## adsorbate-free CoSi2(111) cut to expose an intact Si-Co-Si sandwich layer, surface Co atom (bonded to H and 7 Si; 0.6 Å below the adsorbate-free surface's top heavy atom) beside reacted B2H6 (split into B2H5 (on Co and Si) and H (on Co)), coverage = 0.91/nm2
PBEsol ΔSCF on r²SCAN+rVV10 geometries results
remark: its lab check passed, but had no case like this; its calibration, in a metal, may not carry over; other products may be lower
core-level Co 2p3/2 binding energy (from the Fermi level, calibrated to one measured line): 778.55 eV

## clean Co(0001), surface Co atom (bonded to 2 H and 9 Co; 0.1 Å above the adsorbate-free surface's top heavy atom; one of 2 alike) beside reacted H2 (split into 2 × H (on Co)), coverage = 1.19/nm2
RPBE ΔSCF on r²SCAN+rVV10 geometries results
remark: its calibration, in a metal, may not carry over; other products may be lower; about the mean of a spin-split line
core-level Co 2p3/2 binding energy (from the Fermi level, calibrated to one measured line): 778.14 eV